Calculated properties

Compound; Space group; Case; Functional; Remark; Workfunction [eV]; experimental value
Zr2Pt2GaBi; I-42d; (110) surface, 11.2 Å film; DFT-LDA; -; 4.20; -
Ba2In3Bi2; C2/m; (100) surface, 5.8 Å film; optB88-vdW; doubtful: the k-mesh, or the interpolation on it, may be too coarse; 3.34; -
NiAl₅ (110); P4/mmm; 7.9 Å film; r2SCAN meta-GGA; -; 4.51; -
Sr₃Ca₄ (101); I4/mmm; 9.0 Å film; WC; -; 1.34; -
HfZrBi; I4mm; (110) surface, 7.9 Å film; TM; -; 3.77; -
Pt₈Ag (101̄0); P3̄1m; 8.3 Å film; GGA-PBEsol; -; 5.40; -
LaYFe₂CGe₂ (010); Cm; 10.0 Å film; GGA-PBEsol; -; 3.95; -
La₂SeSTe₄; -; V_La⁰ defect (next to 4 S, 1 Se and 4 Te) in a sheet, 32-atom cell; EV93; doubtful; 4.75; -
FeIrGa (101̄0); P6̄2m; 10.3 Å film; GGA-PBEsol; -; 4.95; -
Hf₅Ru₆Sn (001); Immm; 20.4 Å film; r2SCAN meta-GGA; -; 4.43; -
Y2Pt6P; R-3m; (0001) surface, 17.0 Å film; r2SCAN meta-GGA; -; 4.74; -
La3Bi2Te; P-3m1; (11-20) surface, 6.9 Å film; GGA-PBEsol; -; 3.30; -
Rh₂Pt (101); I4/mmm; 10.5 Å film; rev-vdW-DF2; -; 5.17; -
ThOsSi₃ (100); I4mm; 6.3 Å film; MS-PBEl; -; 4.04; -
HfTi2Zn3; P4/mmm; (101) surface, 12.0 Å film; MS-B86bl; -; 3.72; -
LaYAgZn (110); F4̄3m; 15.5 Å film; r²SCAN+SOC; -; 3.16; -
Sc₅FeZn₄ (110); P4/mmm; 6.8 Å film; r2SCAN meta-GGA; doubtful; 3.93; -
Sb₄Te₃ (112̄0); R3̄m; 6.5 Å film; GGA-PBEsol; -; 4.51; -
V; Im-3m; (111) surface, 7.7 Å film; GGA-PBEsol; -; 3.83; V (bcc, Im-3m): work function = 4.3 eV (photoelectric emission)
TiCu8; I4/mmm; (110) surface, 10.9 Å film; HSE06 hybrid DFT; -; 4.28; -
Ti2STe3; Pm; sheet, 2 layers; r²SCAN+D3(BJ); doubtful; 5.03; -
ZrAuZn₂ (110); F4̄3m; 9.1 Å film; HSE06 hybrid DFT; -; 4.38; -
MgNi₆In₅ (100); C2/m; 13.1 Å film; r²SCAN+rVV10; -; 4.66; -
VMoSi (101̄0); P6̄2m; 23.0 Å film; BEEF-vdW; -; 4.74; -
TiRh₅Ga₄ (110); P4/mmm; 8.3 Å film; r2SCAN meta-GGA; -; 4.74; -
Y₄RuPt₃ (110); P4/mmm; 7.3 Å film; GGA-PBEsol; -; 3.55; -
Hf2RuAu6; C2/m; (001) surface, 18.5 Å film; MVS; -; 4.41; -
Ag4CuS2; R-3m; (0001) surface, 14.2 Å film; DFT-LDA; -; 4.84; -
Ag2SiTe3; Imm2; (010) surface, 19.4 Å film; mBEEF; -; 4.94; -
LaCuIn₂ (001); Cmcm; 10.9 Å film; GGA-PBEsol; -; 4.01; -
La₈Ag₂Al (110); C2/m; 9.8 Å film; r²SCAN-L; -; 2.71; -
Ti₂VSn (110); P4/mmm; 4.7 Å film; r2SCAN meta-GGA; doubtful; 4.39; -